DFT results

We ran r2SCAN meta-GGA on orthorhombic Fe2Ir in Cmcm, #63 and found that its magnetic moment per atom is 2.3 Bohr magnetons per atom.
When trigonal Al2VSe4 in P-3m1, #164 is calculated with r2SCAN+rVV10, the magnetic moment per atom is 0.0 Bohr magnetons per atom.
We ran r2SCAN meta-GGA on orthorhombic Ru7IrO16 in Immm, #71 and found that its magnetic moment per atom is 0.0 Bohr magnetons per atom.
When tetragonal CaPdGe3 in I4mm, #107 is calculated with r2SCAN meta-GGA, the magnetic moment per atom is 0.0 Bohr magnetons per atom.
When cubic CoAl2 in Fd-3m, #227 is calculated with r2SCAN meta-GGA, the magnetic moment per atom is 0.0 Bohr magnetons per atom.
When orthorhombic Ni5Si2 in Cccm, #66 is calculated with r2SCAN meta-GGA, the magnetic moment per atom is 0.0 Bohr magnetons per atom.
When cubic V6FeNi in Pm-3, #200 is calculated with r2SCAN meta-GGA, the magnetic moment per atom is 0.0 Bohr magnetons per atom.
We ran r2SCAN+rVV10 on monoclinic As2Se3 in C2/m, #12 and found that its magnetic moment per atom is 0.0 Bohr magnetons per atom.
When trigonal Hf2CoCuGe2 in P3m1, #156 is calculated with r2SCAN meta-GGA, the magnetic moment per atom is 0.0 Bohr magnetons per atom.
We ran r2SCAN meta-GGA on HfTiN in Cmmm and found that its magnetic moment per atom is 0.0 Bohr magnetons per atom.
When NiCoS4 in P21/c is calculated with r2SCAN meta-GGA, the magnetic moment per atom is 0.2 Bohr magnetons per atom.
We ran r2SCAN meta-GGA on monoclinic Li2Ga7 in Cm, #8 and found that its magnetic moment per atom is 0.0 Bohr magnetons per atom.
When orthorhombic IrCu3 in Pnma, #62 is calculated with r2SCAN meta-GGA, the magnetic moment per atom is 0.0 Bohr magnetons per atom.
When trigonal LiSrRhF6 in P312, #149 is calculated with r2SCAN meta-GGA, the magnetic moment per atom is 0.0 Bohr magnetons per atom.
When monoclinic Na3Sc2IrO6 in C2/m, #12 is calculated with r2SCAN meta-GGA, the magnetic moment per atom is 0.0 Bohr magnetons per atom.
We ran HSE06+D3 on Cd2SeS in P-4m2 and found that its magnetic moment per atom is 0.0 Bohr magnetons per atom.